Calculated properties

TaNb2VTe8 [R3m, #160] by r²SCAN+rVV10 -> volume per atom 27.2 Å³/atom